DFT results

Calculations on tetragonal TiBi (P4/nmm, tetragonal) with DFT (PBE) yield an E_form of -0.18 eV atom⁻¹.